Computed values

| Formula | System | Functional | Remark | Result |
|---|---|---|---|---|
| surface reaction (CH3)2NNH2_ads → CH3N(CH2)NH2_ads + H_ads on single-crystal Ir(111) | - | RPBE//rev-vdW-DF2 | - | activation barrier relative to the adsorbed reactant 0.68 eV; Ea,app (from the gas-phase reactant) 0.22 eV |
| amorphous Si3N4 with 4.3 NH2 and 4.3 NH per nm², carrying the product of Ru(chd)(CO)3 → Ru(chd)(CO)2* + CO | reaction Ru(chd)(CO)2* + H2 → RuH(CO)2(chd·H)* (and then RuC8H10O2 leaves to the gas), 1.16 nm² cell, gas at 10 Pa | transition-state theory on r²SCAN+rVV10 | not checked against measurements; an upper limit; its edge-sharing tetrahedra may be unusually reactive; one patch of a glass that a learned potential made; the slab has a lower form | log10 of the site-normalized net reaction rate in s⁻¹ at 150 °C, with competing channels neglected -4.8; log10 of the site-normalized net reaction rate in s⁻¹ at 250 °C, with competing channels neglected -3.2; log10 of the site-normalized net reaction rate in s⁻¹ at 350 °C, with competing channels neglected -2.0; log10 of the site-normalized net reaction rate in s⁻¹ at 450 °C, with competing channels neglected -1.2 |
| splitting of the germanium model compound Ge(GeH3)2(OH)-GeH3 at the Ge-Ge bond by the OH⁻ anion in water | 3 extra explicit H2O, [etchant] = 1 M, associative pathway | PBE0-D3(BJ)/SMD//B3LYP-D4 | this method missed its lab check; ωB97M-V's barriers for Ge and SiGe are far above those from measured etch rates | Δ‡G at 25 °C (greatest increase from the reactants or any preceding local minimum) 83.1 kJ/mol; base-10 logarithm of the per-bond Eyring rate in s⁻¹ at 25 °C and an etchant concentration of 1 mol L⁻¹ -1.8 |
| pristine ruthenium (0001) substrate | C atom (bonded to 3 H and Si; one of 3 alike) of intact adsorbed SiMe3(OH), surface coverage 0.99 nm⁻² | r²SCAN+rVV10 | - | shortest C–H bond 1.09 Å; C-H bond length (max) 1.10 Å; d_C-Si 1.85 Å; height relative to the topmost heavy atom of the surface before adsorption 3.5 Å |
| gaseous GeFI2 | name: fluorodiiodogermyl radical | PBE0-D3(BJ)//ωB97X-D3(BJ) | not checked against measurements; probably a little low, as the bonds to iodine come out too short | VEA 2.91 eV; anion vertical detachment energy 3.94 eV |
| the reaction AlH3Br* + TiBr3* → TiHBr3* + AlH2Br* on Al-terminated γ-TiAl(110) | - | harmonic transition-state theory on r²SCAN+rVV10//rev-vdW-DF2 | the same calculation in rev-vdW-DF2 missed its lab check on barriers; a bond is so stretched that an adsorbate may be little more than its pieces; the energy of spin polarization is rev-vdW-DF2's; the slab's lower magnetic state isn't used; further bonds break past the saddle | log10 of the forward rate constant in s⁻¹ at 200 °C, per site at unit coverages 11.9; log10 of the forward rate constant in s⁻¹ at 300 °C, per site at unit coverages 12.1; log10 of the forward rate constant in s⁻¹ at 400 °C, per site at unit coverages 12.2 |
| non-crystalline In–Ga–Zn oxide with [In]:[Ga]:[Zn] = 1:1:4 | O atom (bonded to 1 Ga and 2 Zn at 1.83 to 1.98 Å), quenched sample no. 2, free of defects | DFT (r2SCAN) | such values missed their lab check; a learned potential made the glass | ¹⁷O QCC (C_Q) -2.66 MHz; asymmetry parameter of the nuclear quadrupole interaction 0.58 |
| 4H-silicon carbide | Ta_i center | G0W0@r²SCAN + r²SCAN relaxation energies | a lower state may be missing; spin-orbit coupling matters here, and is left out; less sure for a partly filled d or f shell; the host's gap may be too narrow; not converged with the cell's size; not checked against measurements | double donor level (+2/+1) above Ev 1.83 eV; donor level (+1/0) above Ev 2.54 eV; acceptor level (0/−1) above Ev 2.93 eV |
| amorphous ternary oxide containing indium and zinc in a mole ratio of 1 to 3 | O atom (neighbours Zn at 1.91 Å (which has 3 O), Zn at 2.00 Å (4 O), Zn at 2.01 Å (4 O), In at 2.14 Å (5 O); 3.08 Å from the defect) at an O vacancy (charge +2; the missing O was bonded to 2 In and 2 Zn; nearest metals In at 2.2 Å, Zn at 2.5 Å, Zn at 2.5 Å, In at 2.7 Å and In at 3.2 Å), broadening of 1 eV, energy axis shifted so the ZnO peak matches experiment | LAK with a full core hole on r²SCAN geometries | such values missed their lab check; a learned potential made the glass | oxygen K-edge photoabsorption onset (defined by σ reaching 0.25 Mb) 531.77 eV; normalized first moment of the O K-edge XAS spectrum over 528–548 eV 538.63 eV; energy of the 1st of 2 peaks in the oxygen K-edge X-ray absorption spectrum 533.7 eV; O K-edge absorption peak energy (2nd of 2 peaks) 541.8 eV |
| AlH3(N(CH3)3) adsorbed on Al-terminated RuAl(100) precovered with 2.5 acac per nm² | 1.61 nm² cell, acac: acetylacetonate | optB88-vdW//rev-vdW-DF2 | the same calculation in rev-vdW-DF2 missed its lab check on clean surfaces; the clean surface's cell may differ in width | shift in adsorption energy vs. the clean surface (positive if weaker) 0.20 eV |
| gaseous Zn(GeH3)Cl | name: chloro(germyl)zinc | ωB97M-V without VV10//ωB97X-D3(BJ) | - | permanent dipole moment 2.09 D |
| P21/c HfO2 with 6.25% of the cations replaced by Cd, charge-balanced by O vacancies at 3.12% site concentration | σ = 0, single SQS configuration, Hf30Cd2O62 | DFT (LDA) | - | mean static k value at fixed strain 17.1; smallest principal static relative permittivity, strain-clamped 14.6; intermediate principal low-frequency dielectric constant at constant strain, ionic plus electronic 17.8; largest principal static εr at constant strain 18.8 |
| MnP-type NiSi (011) twin boundary with Ni in place of Si | with 3.01 solute atoms per square nanometre | DFT (r2SCAN) | the solute's site lies off the boundary plane; the solute changed the boundary's structure | nearest-neighbor Ni-Si distance (shortest) 2.27 Å; min. Ni-Ni interatomic distance, d_min 2.32 Å; net atomic charge of the Ni solute from Bader analysis -0.17 e; additional expansion perpendicular to the boundary plane vs. the clean boundary -0.14 Å |
| surface reaction SiH2F_ads → SiHF_ads + H_ads on single-crystal Rh(211) | - | harmonic transition-state theory on r²SCAN+rVV10//rev-vdW-DF2 | the same calculation in rev-vdW-DF2 missed its lab check on barriers; the slab's lower magnetic state isn't used | log10(k_rev/s⁻¹) at 300 °C, per site at unit coverages 4.6 |
| surface-hydroxylated (0001) α-Al2O3 (areal density of bridging OH = 15.3 nm⁻²) | N atom (in C4H12NSi; bonded to 2 C and Si; accepting an H bond from O) of the adsorbed product of the step O-H* + SiH2(NEt2)2 → O-SiH2(NEt2)* + HNEt2, surface coverage 0.73 nm⁻² | r²SCAN+rVV10 | the product may have lower forms | d_N-C 1.47 Å; d_N-Si 1.74 Å; accepted H-bond length (H···acceptor, O donor) 1.81 Å; height relative to the topmost heavy atom of the surface before adsorption 2.5 Å |
| initially clean Ni(110) after adsorption of 8.8 H atoms per nm² | surface unit cell of 0.68 nm² | r²SCAN+rVV10 | its electronic state is in doubt | N_broken (back bonds, per cell) 0.0 |
| Mo(110) with 5.4 Cl/nm² on the terrace | etch step *MoO2Cl + *Cl → MoO2Cl2(g) (the Mo is an adatom, and takes Cl from the terrace), surface unit cell of 1.12 nm² | r²SCAN+rVV10 | - | zero-point energy correction to the activation barrier, measured from the initial state of the path -0.01 eV |
| Si0.5Ge0.5(100)-(2×1) with one H per dimer atom, after adsorption of 0.8 HF per nm² | surface unit cell of 1.23 nm² | r²SCAN+rVV10 | a rebuilt layer, which a real surface needn't reach; one random arrangement of the alloy | N_broken (back bonds, per cell) 1 |
| a-Ga2O3 | Ga atom (neighbours O at 1.89, 1.89, 1.98 and 2.09 Å; H at 1.60 Å; nearest metal Ga at 2.85 Å; 1.6 Å from the defect) at an O vacancy holding one H (charge -1; as H on metal; the missing O was bonded to 3 Ga; nearest metals Ga at 1.7 Å, Ga at 1.8 Å, Ga at 2.5 Å, Ga at 3.0 Å and Ga at 3.7 Å) | LAK ΔSCF on r²SCAN geometries | not checked against measurements; a learned potential made the glass; metals trap two of the electrons, and in HSE06 such forms are almost never as stable as charge +1; without the cell's charged background, about 0.2 eV higher per unit of positive charge | Ga 2p BE shift vs. mean Ga BE of the defect-free film -0.16 eV |
| interstitial H at the coincidence interface of Pnma NiSi(010) with two sheets of graphene | one solute atom per 1.13 nm², matched at 4:21 surface cells, rotated by 12.6°, graphene strained by 2.4% and 1% | RPBE+D4 | not checked against measurements; an idealized interface, with no sites tried inside the graphene | ΔE_seg for the preferred segregation site, vs an interstitial site in bulk NiSi (<0 = bound) -1.42 eV |
| Pca2_1 Hf0.5Zr0.5O2:(Gd,Ti) with 6.25% Gd and 3.12% Ti on the cation sublattice and 1.56% charge-compensating V_O on the O sublattice | fully relaxed, one Zr15Hf14Gd2TiO63 SQS, lowest unconstrained polarization switching pathway found for 32 f.u. | r²SCAN+rVV10 | 4f levels left out | average volume per cation in the transition-state structure 33.86 Å³; calculated Eg (at the transition state) 3.27 eV |
| H-decorated O vacancy near the interface of amorphous SiO2 on amorphous InGaZnO4 (interface model 2) | 1.8 Å from interface 2 on the amorphous SiO2 side | DFT (r2SCAN) | one site in one model; shallow levels aren't counted; the passivant doesn't stay bonded at the defect; includes a wider rearrangement of the stack; its depth differs with its charge | equilibrium trap charge state with EF at Ev of a-InGaZnO4 3 e; thermodynamically stable charge state for EF at the a-InGaZnO4 CBM 1 e |
| freestanding anatase-phase (I41/amd) TiO2 nanosheet with (100) faces and 7 cation layers | clean surface | one-shot HSE06 on r²SCAN+rVV10 orbitals and geometries | not checked against measurements; these methods wrongly put other TiO2 phases below rutile | energy with the rutile-structured bulk (P42/mnm) taken as zero 142.9 meV per cation; bulk energy of the corresponding polymorph with respect to rutile (P42/mnm) -90.5 meV per cation |
| cubic zinc-blende GaN with 66.7% of the cations substituted by Sc | σ = 0, single SQS configuration, Sc32Ga16N48 | r²SCAN+rVV10 | not checked against measurements | total energy difference with respect to the wurtzite phase 179.5 meV per formula unit |